- N(CH3)2-precovered (3.9 nm⁻²), Si-terminated NbSi2(10-12) with adsorbed SiH3SiH2, 1.53 nm² cell: optB88-vdW//rev-vdW-DF2 (remark: the same calculation in rev-vdW-DF2 missed its lab check on clean surfaces; the surface itself rearranges; the layer rearranges into a higher form than its reference, and a lower one may exist; an adsorbed state may be short-lived) ΔEf [SiH4(g)/H2(g) reference] -0.59 eV, change in E_ads with respect to the pristine surface (positive = less strongly bound) 0.45 eV
- hydroxylated α-Al2O3 substrate, (0001) face, bridging OH site density 15.3 nm⁻², reaction O-H* + O-GaMe2* → (O)2GaMe* + CH4 (later ligand exchange; following O-H* + GaMe3 → O-GaMe2* + CH4; the grafted Ga is bonded to one O and one OH of the surface), 1.37 nm² cell: r2SCAN+rVV10 (remark: not checked against measurements) reaction energy to infinitely separated products (best site among those sampled) -0.85 eV
- amorphous indium-zinc oxide (1:2 In:Zn), O atom (of a hydroxyl; neighbours Zn at 1.93 Å (which has 4 O), In at 2.27 Å (7 O), Zn at 2.36 Å (5 O); H at 0.986 Å; 0.99 Å from the defect) at interstitial H (charge -1; as a hydroxyl; nearest metals Zn at 2.2 Å, Zn at 2.4 Å, Zn at 2.5 Å, In at 2.7 Å and In at 2.7 Å): r²SCAN (remark: not checked against measurements; a learned potential made the glass; metals trap two of the electrons, and in HSE06 such forms are almost never as stable as charge +1; includes a lasting rearrangement of the glass; without the cell's charged background, about 0.2 eV higher per unit of positive charge; with the core hole its sign may differ) initial-state O 1s core-level binding energy shift relative to the O average in the defect-free film 0.00 eV, initial-state contribution to the O 1s binding energy shift, referenced to the same atom with no defect present 0.06 eV
- oxidative addition Ir(CH2CHCH2)(CO)3(g) + CH3CH2I(g) → Ir(CH2CHCH2)(C2H5)I(CO)3(g): transition-state theory with Eckart tunneling on ωB97M-V//ωB97X-D3(BJ) (remark: this method missed its lab check on rates; may be far slower at low pressure; backside and radical paths weren't searched) decadic logarithm of the reaction rate constant in cm³ per molecule per second at 100 °C in the high-pressure limit -39.5, decadic logarithm of the reaction rate constant in cm³ per molecule per second at 200 °C in the high-pressure limit -34.3, decadic logarithm of the reaction rate constant in cm³ per molecule per second at 300 °C in the high-pressure limit -30.9, decadic logarithm of the reaction rate constant in cm³ per molecule per second at 400 °C in the high-pressure limit -28.5
- reaction of Ga(C2H5)2(OH) with H2O to form Ga(C2H5)(OH)2 and C2H6 in the gas phase: PW6B95-D3(BJ)//ωB97X-D3(BJ) (remark: the same calculation in ωB97M-V missed its lab check on activation energies) activation enthalpy at 298 K relative to the separated reactants on the singlet surface 52.9 kJ/mol
- hydroxylated monoclinic HfO2(001) surface (7.6 bridging OH/nm²), Mo atom (bonded to 2 O and 2 Cl, and to O of the surface) of intact adsorbed MoO2Cl2, coverage 0.95 per nm²: r2SCAN+rVV10 shortest Mo–O bond 1.68 angstrom, longest Mo–O bond length 1.75 angstrom, shortest Mo–Cl bond 2.28 angstrom, longest Mo–Cl bond length 2.61 angstrom, molybdenum–oxygen bond distance to the surface 1.92 angstrom, height above the topmost non-hydrogen atom of the adsorbate-free surface 1.6 angstrom
- reaction of SiCl4 with HBr to form SiBrCl3 and HCl in the gas phase: ωB97X-D3(BJ) ΔS of reaction at 1 bar and 298 K 11.1 J/(mol K), reaction zero-point energy change ΔE_ZPE 0.4 kJ/mol
- reaction of BCl(OCH3)2 with CH3OH to form B(OCH3)3 and HCl in the gas phase: ωB97M-V//ωB97X-D3(BJ) enthalpy change of the reaction at 298 K -44.7 kJ/mol, reaction Gibbs energy ΔrG at 100 °C and 1 bar -32.4 kJ/mol, reaction Gibbs energy ΔrG at 200 °C and 1 bar -29.0 kJ/mol, reaction Gibbs energy ΔrG at 300 °C and 1 bar -25.7 kJ/mol, reaction Gibbs energy ΔrG at 400 °C and 1 bar -22.4 kJ/mol